First-principles data

## WTaMoRu (space group P4mm)
PBEsol+SOC results
remark: doubtful: it includes the strain energy of another functional's geometry
E_f: -0.1 eV atom⁻¹

## Ti2Pb (space group Cmcm)
PET-MAD-S 1.6 (machine-learned potential) results
remark: doubtful: it relaxed to a cell whose proportions differ from the given one's by over 8%
E_f: -0.1 eV atom⁻¹

## RhPtAl2 (space group Cmmm)
r2SCAN+SOC results
E_f: -1.0 eV atom⁻¹

## In2CrN3 (space group C2/m)
DFT (PBEsol) results
remark: doubtful
E_f: 0.1 eV atom⁻¹

## Ag2Ga2Te3S (space group C2)
MS-PBEl results
remark: doubtful: it includes the strain energy of another functional's geometry
E_f: -0.3 eV atom⁻¹

## Sc2O2BrI (space group P4mm)
MS1 results
remark: doubtful: it includes the strain energy of another functional's geometry
E_f: -2.8 eV atom⁻¹

## Ca2RuIrGaSi (space group Pmm2)
DFT (r2SCAN) results
E_f: -0.7 eV atom⁻¹

## InGa5As6 (space group P31m)
DFT (LDA) results
remark: doubtful: it includes the strain energy of another functional's geometry
E_f: -0.3 eV atom⁻¹

## BaSrLa2Se6 (space group Cm)
optB88-vdW results
remark: doubtful: it includes the strain energy of another functional's geometry
E_f: -1.9 eV atom⁻¹

## BaMgTe2 (space group R3m)
SCAN results
E_f: -1.4 eV atom⁻¹

## Au2CdSiS3Te (space group Cm)
DFT (r2SCAN) results
E_f: -0.3 eV atom⁻¹

## Pd5Ga (space group P-62m)
mBEEF results
remark: doubtful: it includes the strain energy of another functional's geometry
E_f: -0.3 eV atom⁻¹

## TiMoCu (space group P4/nmm)
AM05 results
remark: doubtful: it includes the strain energy of another functional's geometry
E_f: -0.2 eV atom⁻¹

## KCs4CuO2Se (space group P4/mmm)
DFT (r2SCAN) results
E_f: -1.2 eV atom⁻¹

## LaAu5 (space group P6/mmm)
DFT (LDA) results
E_f: -0.5 eV atom⁻¹

## BaInGe (space group Pnma)
SevenNet-0 (machine-learned potential) results
E_f: -0.6 eV atom⁻¹